Simulation summary

With DFT (r2SCAN), we obtain for a (10-14)-oriented SmGeO surface (R-3m) a work function of 3.66 eV. With DFT (r2SCAN), we obtain for Zr4C3O (C2/m) a volume of 12.8 Å³ per atom.